Relaxed structures from a DFT study of interstitial F at the coincidence interface of tetragonal MoSi2(110) with O-terminated α-quartz SiO2(0001)

They can include metastable forms and reference structures, such as a clean host or a free molecule. Learned potentials proposed many of the starting structures, and made any amorphous part.

A slab (FMo47O84Si129, net moment 1.7 μB), relaxed in r2SCAN with the first 48 atoms held:
261
Lattice="13.5521 0 0 6.7438 11.755 0 0 0 35.76" pbc="T T F"
Si 11.735 5.017 15.068
Si 16.52 6.663 15.313
Si 7.005 3.799 15.428
Si 12.997 10.16 15.391
Si 10.858 0.272 15.528
Si 2.146 1.629 15.549
O 11.549 3.495 15.582
Si 7.978 8.313 15.636
O 16.354 5.294 16.173
O 13.618 8.91 16.209
O 2.365 0.235 16.319
O 11.591 6.006 16.345
O 16.378 7.924 16.29
O 7.434 2.557 16.372
O 6.739 5.064 16.422
O 17.234 10.795 16.534
O 12.468 11.173 16.567
O 11.331 1.356 16.683
O 1.94 2.75 16.739
O 8.478 7.139 16.692
O 7.2 9.367 16.652
Si 11.523 3.014 17.177
Si 16.282 5.297 17.862
Si 13.972 9.064 17.891
Si 16.12 10.508 17.946
Si 11.7 5.409 17.984
Si 7.162 2.565 18.054
Si 7.144 5.148 18.103
Si 9.457 6.569 18.131
Si 7.121 10.484 18.069
Si 11.685 10.558 18.084
Mo 9.457 11.721 18.245
Si 2.705 2.8 18.276
Mo 13.926 4.008 18.313
Mo 7.139 7.89 18.349
Mo 16.287 7.909 18.286
Mo 18.447 11.67 18.331
Mo 7.171 0.005 18.384
Mo 4.936 3.928 18.43
Mo 9.439 3.941 18.351
Si 13.987 6.564 18.393
Mo 11.673 7.933 18.424
Si 9.317 1.348 18.528
Si 4.974 1.372 18.454
Si 4.962 6.47 18.463
Si 9.544 9.224 18.472
Si 18.451 9.164 18.571
Si 13.327 1.708 18.715
O 4.024 2.932 6.503
O 4.99 1.677 6.694
O 13.779 0.621 6.863
O 8.918 5.305 6.888
O 5.43 7.736 6.85
O 11.012 8.507 6.965
O 15.119 11.375 7.109
O 15.071 5.354 7.185
O 7.628 11.166 7.712
Si 4.435 2.473 7.998
O 8.365 6.199 8.114
O 17.595 9.542 8.066
O 11.452 7.613 8.233
O 15.633 4.367 8.328
Si 5.093 8.261 8.332
Si 9.086 4.772 8.405
O 16.235 9.174 8.428
Si 13.545 0.543 8.461
Si 10.579 8.973 8.452
Si 15.377 10.634 8.484
Si 14.601 5.571 8.721
O 5.467 3.339 8.873
O 3.416 1.698 8.966
O 8.162 3.58 8.969
O 9.075 8.885 8.959
O 12.12 0.208 9.079
O 10.516 4.7 9.112
O 6.396 8.834 9.108
O 13.122 5.205 9.181
O 11.343 10.192 9.186
O 4.346 7.207 9.312
O 14.041 10.126 9.262
O 14.307 1.575 9.436
O 16.226 11.608 9.483
O 15.196 6.766 9.617
Si 6.767 3.545 9.799
Si 7.783 8.753 9.907
Si 11.769 5.09 10.046
Si 2.238 1.772 10.06
Si 12.688 10.219 10.106
Si 10.924 0.047 10.151
Si 16.656 7.013 10.311
O 6.631 4.959 10.568
O 7.829 7.364 10.737
O 2.296 3.213 10.771
O 11.477 6.483 10.823
O 6.847 2.327 10.852
O 7.87 10.003 10.942
O 10.853 1.42 10.995
O 12.666 11.58 10.988
O 2.45 0.583 11.145
O 11.971 3.879 11.108
O 3.408 5.648 11.141
O 12.584 8.935 11.087
O 17.998 10.54 11.131
O 16.548 8.274 11.33
Si 7.289 6.071 11.53
Si 6.5 1.085 11.81
Si 2.723 4.36 11.815
Si 12.043 7.617 11.829
Si 11.324 2.637 11.919
Si 8.501 11.105 11.929
Si 17.297 9.469 12.123
O 8.598 5.425 12.241
O 14.885 4.816 12.509
O 7.886 0.676 12.558
O 6.136 6.492 12.58
O 13.296 7.004 12.637
O 10.004 3.182 12.692
O 3.806 3.745 12.834
O 10.809 8.067 12.797
O 7.253 11.654 12.808
O 5.368 1.551 12.882
O 12.454 2.069 12.938
O 9.653 10.465 12.878
O 16.2 10.275 13.011
O 18.447 8.813 13.074
Si 9.338 4.505 13.334
Si 14.189 5.934 13.438
Si 15.331 11.476 13.646
Si 13.249 0.922 13.745
Si 4.571 2.665 13.743
Si 5.54 7.469 13.714
Si 10.366 9.303 13.742
O 10.549 5.351 14.017
O 15.357 6.735 14.197
O 8.229 4.089 14.43
O 13.206 5.15 14.448
O 11.713 9.811 14.478
O 14.145 10.863 14.539
O 12.171 0.047 14.615
O 9.581 0.607 14.608
O 4.424 6.69 14.581
O 6.829 7.838 14.639
O 14.325 1.653 14.709
O 3.457 1.943 14.67
O 5.636 3.469 14.654
O 9.278 8.839 14.867
Mo 1.566 1.972 20.507
Si 8.338 3.292 20.511
Si 12.812 3.397 20.528
Si 6.067 4.568 20.54
Si 10.571 4.593 20.458
Si 15.079 4.619 20.496
Si 10.584 7.222 20.541
Si 15.123 7.239 20.526
Si 8.277 8.502 20.544
Si 12.83 8.549 20.52
Si 8.315 11.127 20.501
Si 12.838 11.111 20.515
Si 17.315 11.125 20.5
Si 8.3 0.642 20.62
Si 3.796 0.654 20.555
Mo 6.055 1.975 20.627
Mo 10.597 1.962 20.605
Si 3.816 3.318 20.573
Mo 3.803 5.923 20.621
Mo 8.317 5.918 20.552
Mo 12.84 5.935 20.572
Si 6.075 7.207 20.585
Si 17.303 8.513 20.634
Mo 6.06 9.819 20.633
Mo 10.552 9.837 20.638
Mo 15.096 9.822 20.629
Si 12.834 0.566 20.681
Mo 2.67 0.044 22.837
Si 4.953 1.335 22.808
Si 9.48 1.342 22.822
Si 13.99 1.351 22.821
Si 2.667 2.643 22.795
Si 7.193 2.632 22.833
Si 11.707 2.644 22.83
Mo 4.931 3.943 22.838
Mo 9.458 3.944 22.813
Mo 13.969 3.942 22.797
Si 7.2 5.256 22.795
Si 11.714 5.266 22.801
Si 16.226 5.258 22.829
Si 9.426 6.546 22.773
Si 4.914 6.55 22.818
Si 13.955 6.568 22.778
Mo 11.699 7.867 22.824
Si 9.438 9.173 22.81
Si 13.968 9.183 22.802
Si 11.7 10.482 22.84
Si 16.203 10.467 22.826
Mo 7.211 0.03 22.872
Mo 11.725 0.028 22.865
Mo 7.176 7.864 22.856
Mo 16.221 7.864 22.872
Si 18.484 9.175 22.857
Si 7.174 10.458 22.86
Si 3.796 0.659 25.058
Si 8.335 0.694 25.145
Si 12.832 0.671 25.097
Mo 1.56 1.987 25.065
Mo 6.062 1.983 25.1
Mo 10.607 1.999 25.115
Si 3.818 3.292 25.134
Si 8.339 3.308 25.061
Si 12.825 3.301 25.112
Si 6.041 4.569 25.078
Si 10.566 4.589 25.05
Si 15.101 4.612 25.052
Mo 3.788 5.886 25.081
Mo 8.312 5.893 25.063
Mo 12.86 5.909 25.064
Si 6.037 7.2 25.12
Si 10.579 7.222 25.05
Si 15.097 7.238 25.084
Si 8.301 8.484 25.098
Si 12.813 8.514 25.073
Mo 6.028 9.817 25.148
Mo 10.554 9.821 25.06
Mo 15.081 9.839 25.115
Si 8.295 11.116 25.109
Si 12.832 11.143 25.146
Si 17.373 11.147 25.129
Si 17.368 8.524 25.153
Si 13.848 1.524 27.174
Mo 13.973 3.993 27.238
Si 11.647 5.296 27.211
Mo 11.688 7.856 27.212
Si 4.894 1.19 27.303
Si 2.668 2.469 27.34
Si 7.277 2.651 27.262
Mo 9.47 4.002 27.262
Si 7.116 5.204 27.259
Si 16.184 5.472 27.328
Si 9.466 6.602 27.303
Mo 7.131 7.766 27.283
Mo 16.233 8.014 27.304
Si 9.478 9.118 27.336
Si 13.845 9.239 27.334
Si 16.185 10.658 27.261
Mo 9.365 11.728 27.265
Mo 11.788 0.023 27.412
Mo 7.201 0.075 27.354
Mo 4.926 3.863 27.379
Si 4.875 6.525 27.396
Si 7.218 10.244 27.372
Si 11.597 10.419 27.357
Si 9.619 1.444 27.451
Si 13.877 6.568 27.479
Mo 18.451 9.119 27.816
Mo 11.768 2.889 28.058
Si 0.618 0.167 29.003
Si 5.987 2.135 29.141
Si 2.635 3.971 29.066
Si 8.371 5.71 29.16
Si 15.271 9.601 29.178
Si 12.829 5.037 29.299
F 18.242 10.523 29.25

A slab (FMo47O84Si129, net moment 1.7 μB), relaxed in r2SCAN with the first 48 atoms held:
261
Lattice="13.5521 0 0 6.7438 11.755 0 0 0 35.76" pbc="T T F"
Si 11.735 5.017 15.068
Si 16.52 6.663 15.313
Si 7.005 3.799 15.428
Si 12.997 10.16 15.391
Si 10.858 0.272 15.528
Si 2.146 1.629 15.549
O 11.549 3.495 15.582
Si 7.978 8.313 15.636
O 16.354 5.294 16.173
O 13.618 8.91 16.209
O 2.365 0.235 16.319
O 11.591 6.006 16.345
O 16.378 7.924 16.29
O 7.434 2.557 16.372
O 6.739 5.064 16.422
O 17.234 10.795 16.534
O 12.468 11.173 16.567
O 11.331 1.356 16.683
O 1.94 2.75 16.739
O 8.478 7.139 16.692
O 7.2 9.367 16.652
Si 11.523 3.014 17.177
Si 16.282 5.297 17.862
Si 13.972 9.064 17.891
Si 16.12 10.508 17.946
Si 11.7 5.409 17.984
Si 7.162 2.565 18.054
Si 7.144 5.148 18.103
Si 9.457 6.569 18.131
Si 7.121 10.484 18.069
Si 11.685 10.558 18.084
Mo 9.457 11.721 18.245
Si 2.705 2.8 18.276
Mo 13.926 4.008 18.313
Mo 7.139 7.89 18.349
Mo 16.287 7.909 18.286
Mo 18.447 11.67 18.331
Mo 7.171 0.005 18.384
Mo 4.936 3.928 18.43
Mo 9.439 3.941 18.351
Si 13.987 6.564 18.393
Mo 11.673 7.933 18.424
Si 9.317 1.348 18.528
Si 4.974 1.372 18.454
Si 4.962 6.47 18.463
Si 9.544 9.224 18.472
Si 18.451 9.164 18.571
Si 13.327 1.708 18.715
O 4.016 2.943 6.504
O 4.983 1.688 6.689
O 5.429 7.739 6.85
O 13.769 0.631 6.86
O 8.92 5.308 6.884
O 11.013 8.507 6.966
O 15.118 11.377 7.109
O 15.074 5.35 7.188
O 7.617 11.17 7.702
Si 4.431 2.48 7.996
O 8.365 6.203 8.109
O 17.593 9.546 8.067
O 11.45 7.616 8.238
O 15.632 4.366 8.335
Si 5.092 8.265 8.332
Si 9.085 4.776 8.402
O 16.234 9.177 8.43
Si 13.541 0.548 8.458
Si 10.577 8.976 8.452
Si 15.375 10.637 8.485
Si 14.601 5.572 8.723
O 5.465 3.343 8.871
O 3.416 1.701 8.966
O 8.16 3.586 8.966
O 9.073 8.892 8.956
O 12.117 0.213 9.081
O 10.514 4.704 9.111
O 6.394 8.839 9.107
O 13.12 5.209 9.179
O 11.341 10.197 9.185
O 4.346 7.21 9.312
O 14.039 10.128 9.262
O 14.307 1.574 9.434
O 16.224 11.611 9.484
O 15.196 6.769 9.617
Si 6.766 3.547 9.797
Si 7.781 8.754 9.906
Si 11.768 5.09 10.046
Si 2.238 1.771 10.059
Si 12.685 10.22 10.106
Si 10.922 0.046 10.152
Si 16.657 7.012 10.311
O 6.63 4.958 10.572
O 7.83 7.361 10.728
O 6.848 2.325 10.845
O 2.295 3.208 10.777
O 11.477 6.48 10.828
O 7.869 9.998 10.947
O 10.851 1.415 11.003
O 12.665 11.58 10.99
O 2.451 0.578 11.14
O 11.971 3.874 11.102
O 3.41 5.644 11.134
O 12.58 8.934 11.084
O 17.997 10.535 11.126
O 16.549 8.269 11.335
Si 7.287 6.074 11.528
Si 6.497 1.088 11.808
Si 2.719 4.362 11.815
Si 12.04 7.619 11.83
Si 11.323 2.638 11.919
Si 8.499 11.105 11.929
Si 17.295 9.469 12.123
O 8.594 5.433 12.248
O 14.88 4.824 12.5
O 7.881 0.682 12.562
O 6.132 6.503 12.573
O 13.292 7.012 12.643
O 10.001 3.187 12.687
O 3.797 3.753 12.844
O 10.804 8.07 12.795
O 7.25 11.66 12.803
O 5.362 1.559 12.875
O 12.451 2.075 12.943
O 9.65 10.469 12.883
O 16.195 10.279 13.004
O 18.442 8.82 13.082
Si 9.336 4.509 13.334
Si 14.186 5.938 13.437
Si 15.328 11.479 13.645
Si 13.248 0.925 13.744
Si 4.568 2.669 13.743
Si 5.538 7.473 13.715
Si 10.365 9.305 13.742
O 10.548 5.352 14.018
O 15.357 6.735 14.197
O 8.23 4.088 14.431
O 13.206 5.15 14.446
O 11.713 9.812 14.478
O 14.146 10.862 14.54
O 12.171 0.049 14.615
O 9.581 0.607 14.607
O 4.424 6.691 14.581
O 6.829 7.838 14.638
O 14.325 1.654 14.708
O 3.458 1.943 14.672
O 5.636 3.47 14.653
O 9.279 8.839 14.869
Mo 1.567 1.972 20.506
Si 8.336 3.291 20.508
Si 12.814 3.395 20.532
Si 6.065 4.568 20.542
Si 10.571 4.592 20.455
Si 15.078 4.618 20.504
Si 10.585 7.224 20.545
Si 15.122 7.238 20.523
Si 8.281 8.503 20.548
Si 12.828 8.548 20.524
Si 8.318 11.127 20.504
Si 12.835 11.11 20.515
Si 17.316 11.126 20.497
Si 8.296 0.642 20.62
Si 3.797 0.654 20.559
Mo 6.053 1.974 20.628
Mo 10.599 1.962 20.603
Si 3.815 3.317 20.575
Mo 3.802 5.922 20.622
Mo 8.319 5.918 20.553
Mo 12.839 5.933 20.567
Si 6.077 7.207 20.585
Si 17.303 8.513 20.626
Mo 6.064 9.821 20.627
Mo 10.552 9.837 20.64
Mo 15.093 9.822 20.625
Si 12.836 0.568 20.68
Mo 2.671 0.049 22.841
Si 4.948 1.333 22.816
Si 9.479 1.341 22.802
Si 13.992 1.354 22.825
Si 2.666 2.641 22.803
Si 7.187 2.63 22.832
Si 11.709 2.643 22.844
Mo 4.931 3.941 22.843
Mo 9.454 3.938 22.808
Mo 13.97 3.94 22.805
Si 7.199 5.255 22.799
Si 11.712 5.263 22.783
Si 16.223 5.254 22.838
Si 4.916 6.546 22.818
Si 9.426 6.55 22.777
Si 13.95 6.566 22.769
Mo 11.704 7.865 22.828
Si 9.45 9.176 22.833
Si 13.965 9.185 22.808
Si 18.489 9.175 22.837
Si 7.179 10.462 22.849
Si 11.701 10.48 22.846
Si 16.2 10.471 22.814
Mo 7.204 0.03 22.876
Mo 11.725 0.03 22.859
Mo 7.178 7.866 22.852
Mo 16.222 7.866 22.856
Si 10.549 4.604 25.018
Mo 12.846 5.917 25.048
Si 15.102 7.246 25.032
Si 3.787 0.637 25.084
Si 8.324 0.691 25.132
Si 12.844 0.691 25.095
Mo 1.557 1.999 25.074
Mo 6.05 1.982 25.112
Mo 10.607 2.008 25.128
Si 3.813 3.288 25.138
Si 8.328 3.303 25.05
Si 6.04 4.572 25.09
Si 15.087 4.605 25.1
Mo 3.79 5.887 25.084
Mo 8.312 5.893 25.06
Si 6.049 7.195 25.123
Si 10.585 7.227 25.068
Si 8.314 8.486 25.098
Si 12.806 8.535 25.099
Si 17.372 8.527 25.102
Mo 6.029 9.818 25.121
Mo 10.547 9.81 25.061
Mo 15.087 9.841 25.106
Si 8.302 11.115 25.105
Si 17.357 11.136 25.104
Si 12.824 3.31 25.176
Si 12.819 11.136 25.186
Si 13.949 1.545 27.24
Mo 9.473 3.978 27.238
Si 11.636 5.236 27.152
Si 14.006 6.666 27.238
Mo 16.247 7.984 27.249
Mo 7.233 0.095 27.346
Mo 11.78 0.071 27.334
Si 4.888 1.126 27.305
Si 7.246 2.673 27.261
Mo 13.949 4.077 27.347
Si 7.135 5.192 27.291
Si 9.477 6.602 27.316
Mo 7.162 7.762 27.278
Mo 11.743 7.802 27.283
Si 13.913 9.274 27.349
Si 7.217 10.22 27.343
Si 16.223 10.659 27.311
Mo 9.324 11.718 27.301
Si 2.695 2.463 27.351
Mo 4.927 3.866 27.385
Si 16.248 5.465 27.378
Si 4.914 6.534 27.414
Si 9.531 9.137 27.352
Si 9.519 1.408 27.47
Mo 18.429 9.18 27.624
Mo 11.7 2.689 27.726
Si 11.605 10.391 27.826
Si 0.39 0.075 29.047
Si 5.975 2.119 29.136
Si 2.632 3.945 29.095
Si 12.777 5.835 29.107
Si 8.344 5.811 29.188
Si 15.535 9.403 29.24
F 11.728 10.485 29.451

A slab (FMo47O84Si129, net moment 1.7 μB), relaxed in r2SCAN with the first 48 atoms held:
261
Lattice="13.5521 0 0 6.7438 11.755 0 0 0 35.76" pbc="T T F"
Si 11.735 5.017 15.068
Si 16.52 6.663 15.313
Si 7.005 3.799 15.428
Si 12.997 10.16 15.391
Si 10.858 0.272 15.528
Si 2.146 1.629 15.549
O 11.549 3.495 15.582
Si 7.978 8.313 15.636
O 16.354 5.294 16.173
O 13.618 8.91 16.209
O 2.365 0.235 16.319
O 11.591 6.006 16.345
O 16.378 7.924 16.29
O 7.434 2.557 16.372
O 6.739 5.064 16.422
O 17.234 10.795 16.534
O 12.468 11.173 16.567
O 11.331 1.356 16.683
O 1.94 2.75 16.739
O 8.478 7.139 16.692
O 7.2 9.367 16.652
Si 11.523 3.014 17.177
Si 16.282 5.297 17.862
Si 13.972 9.064 17.891
Si 16.12 10.508 17.946
Si 11.7 5.409 17.984
Si 7.162 2.565 18.054
Si 7.144 5.148 18.103
Si 9.457 6.569 18.131
Si 7.121 10.484 18.069
Si 11.685 10.558 18.084
Mo 9.457 11.721 18.245
Si 2.705 2.8 18.276
Mo 13.926 4.008 18.313
Mo 7.139 7.89 18.349
Mo 16.287 7.909 18.286
Mo 18.447 11.67 18.331
Mo 7.171 0.005 18.384
Mo 4.936 3.928 18.43
Mo 9.439 3.941 18.351
Si 13.987 6.564 18.393
Mo 11.673 7.933 18.424
Si 9.317 1.348 18.528
Si 4.974 1.372 18.454
Si 4.962 6.47 18.463
Si 9.544 9.224 18.472
Si 18.451 9.164 18.571
Si 13.327 1.708 18.715
O 4.024 2.939 6.505
O 4.989 1.683 6.693
O 5.432 7.735 6.85
O 13.783 0.621 6.866
O 8.92 5.311 6.888
O 11.012 8.506 6.964
O 15.116 11.374 7.112
O 15.072 5.355 7.187
O 7.63 11.166 7.715
Si 4.434 2.475 7.998
O 8.364 6.202 8.114
O 17.596 9.542 8.065
O 11.453 7.614 8.233
O 15.632 4.369 8.331
Si 5.094 8.261 8.332
Si 9.086 4.775 8.404
O 16.236 9.174 8.428
Si 13.547 0.544 8.463
Si 10.58 8.974 8.452
Si 15.377 10.633 8.486
Si 14.601 5.573 8.722
O 5.466 3.338 8.876
O 3.414 1.698 8.964
O 8.161 3.583 8.965
O 9.077 8.887 8.961
O 12.12 0.209 9.078
O 10.515 4.703 9.113
O 6.397 8.833 9.107
O 13.121 5.207 9.18
O 11.346 10.194 9.183
O 4.346 7.207 9.312
O 14.043 10.122 9.267
O 14.307 1.575 9.44
O 16.227 11.607 9.484
O 15.196 6.768 9.618
Si 6.768 3.548 9.799
Si 7.783 8.755 9.907
Si 11.769 5.092 10.047
Si 2.24 1.772 10.06
Si 12.688 10.221 10.106
Si 10.925 0.047 10.151
Si 16.657 7.014 10.311
O 6.634 4.964 10.565
O 7.83 7.369 10.742
O 2.3 3.213 10.772
O 11.478 6.484 10.824
O 6.852 2.332 10.854
O 7.868 10.009 10.938
O 10.854 1.419 10.996
O 12.668 11.586 10.982
O 2.454 0.583 11.145
O 11.971 3.879 11.107
O 3.409 5.649 11.14
O 12.579 8.94 11.091
O 18 10.54 11.13
O 16.549 8.275 11.331
Si 7.289 6.074 11.53
Si 6.5 1.089 11.809
Si 2.722 4.362 11.815
Si 12.042 7.62 11.831
Si 11.324 2.638 11.918
Si 8.501 11.107 11.929
Si 17.298 9.47 12.123
O 8.597 5.428 12.244
O 14.882 4.819 12.504
O 7.884 0.677 12.56
O 6.134 6.494 12.579
O 13.295 7.009 12.639
O 10.002 3.184 12.688
O 3.802 3.751 12.84
O 10.807 8.066 12.8
O 7.253 11.658 12.806
O 5.364 1.556 12.877
O 12.453 2.072 12.941
O 9.651 10.464 12.877
O 16.2 10.278 13.009
O 18.446 8.815 13.076
Si 9.337 4.506 13.334
Si 14.188 5.936 13.437
Si 15.33 11.477 13.646
Si 13.249 0.924 13.744
Si 4.569 2.667 13.742
Si 5.539 7.469 13.714
Si 10.366 9.303 13.742
O 10.548 5.351 14.017
O 15.357 6.734 14.196
O 8.229 4.088 14.43
O 13.206 5.151 14.447
O 11.713 9.813 14.478
O 14.146 10.861 14.54
O 12.171 0.048 14.614
O 9.581 0.608 14.608
O 4.424 6.691 14.582
O 6.83 7.838 14.638
O 14.324 1.654 14.71
O 3.457 1.943 14.67
O 5.636 3.469 14.654
O 9.279 8.841 14.869
Mo 1.566 1.971 20.505
Si 8.337 3.291 20.512
Si 12.809 3.395 20.526
Si 6.068 4.568 20.539
Si 10.569 4.591 20.459
Si 15.076 4.618 20.499
Si 10.586 7.223 20.546
Si 15.121 7.238 20.525
Si 8.281 8.504 20.545
Si 12.828 8.549 20.522
Si 8.318 11.129 20.505
Si 12.837 11.111 20.518
Si 17.315 11.126 20.501
Si 8.298 0.642 20.622
Si 3.797 0.654 20.558
Mo 6.054 1.976 20.628
Mo 10.597 1.961 20.604
Si 3.817 3.317 20.572
Mo 3.803 5.922 20.617
Mo 8.32 5.918 20.553
Mo 12.836 5.935 20.569
Si 6.079 7.208 20.584
Si 17.301 8.514 20.631
Mo 6.065 9.821 20.628
Mo 10.553 9.838 20.639
Mo 15.093 9.82 20.627
Si 12.835 0.568 20.683
Mo 2.672 0.046 22.842
Si 4.952 1.333 22.815
Si 9.478 1.338 22.815
Si 13.989 1.353 22.829
Si 2.667 2.639 22.792
Si 7.191 2.63 22.838
Si 11.702 2.639 22.843
Mo 4.934 3.943 22.838
Mo 9.453 3.939 22.817
Mo 13.964 3.94 22.792
Si 7.201 5.255 22.798
Si 11.71 5.261 22.793
Si 16.23 5.259 22.821
Si 9.427 6.548 22.779
Si 4.92 6.552 22.805
Si 13.948 6.567 22.773
Mo 11.7 7.867 22.833
Si 9.443 9.177 22.818
Si 13.964 9.182 22.81
Si 18.484 9.176 22.839
Si 16.203 10.471 22.828
Mo 7.206 0.029 22.871
Mo 11.721 0.03 22.862
Mo 7.182 7.862 22.852
Mo 16.219 7.863 22.859
Si 7.183 10.463 22.856
Si 11.699 10.478 22.851
Si 10.556 4.595 25.046
Si 15.069 4.599 25.017
Si 3.786 0.659 25.086
Si 8.329 0.682 25.146
Si 12.829 0.668 25.1
Mo 1.554 2.007 25.065
Mo 6.062 1.971 25.108
Mo 10.598 2.006 25.136
Si 3.816 3.295 25.118
Si 8.328 3.297 25.073
Si 12.809 3.291 25.149
Si 6.028 4.574 25.088
Mo 3.796 5.907 25.066
Mo 8.315 5.891 25.07
Mo 12.846 5.905 25.056
Si 6.07 7.206 25.111
Si 10.592 7.228 25.059
Si 15.102 7.237 25.069
Si 8.313 8.492 25.114
Si 12.826 8.526 25.113
Si 17.355 8.515 25.111
Mo 6.055 9.819 25.089
Mo 10.559 9.822 25.077
Mo 15.088 9.835 25.096
Si 8.301 11.125 25.124
Si 12.829 11.139 25.149
Si 17.343 11.132 25.148
Si 13.92 1.533 27.209
Si 11.655 5.259 27.211
Si 16.145 5.356 27.157
Mo 2.596 0 27.303
Mo 11.769 0.067 27.309
Si 4.851 1.257 27.331
Si 7.202 2.683 27.299
Mo 4.888 3.887 27.343
Mo 9.468 3.985 27.276
Mo 13.942 4.041 27.293
Si 7.138 5.181 27.284
Si 9.513 6.597 27.278
Si 13.95 6.67 27.334
Mo 7.205 7.759 27.295
Mo 11.723 7.839 27.259
Mo 16.238 7.855 27.337
Mo 7.194 0.073 27.362
Si 9.537 1.368 27.444
Si 2.676 2.537 27.374
Si 5.024 6.499 27.417
Si 9.499 9.149 27.382
Si 14.026 9.233 27.399
Si 18.51 9.162 27.375
Si 7.17 10.243 27.368
Si 11.629 10.42 27.366
Si 16.183 10.492 27.379
Mo 11.709 2.705 27.832
Si 0.455 0.12 29.018
Si 2.609 4.133 29.135
Si 8.361 5.841 29.146
Si 6.164 1.795 29.182
Si 12.915 5.54 29.219
Mo 17.085 6.418 29.288
F 17.215 7.358 30.9
